Calculations on Ba$_{4}$LaO$_{5}$ in I4, No. 79 with r²SCAN+rVV10 yield a density of 6.39 g cm⁻³, an energy relative to competing phases of 17 meV atom⁻¹, a cohesive energy E$_{c}$ of 5.64 eV atom⁻¹ and a DOS(E$_{F}$) of 0.21 per eV per atom. Calculations on Ruddlesden-Popper Sr$_{3}$Cr$_{2}$O$_{7}$ with HSE06 yield a calculated E$_{g}$ of 2.4 eV.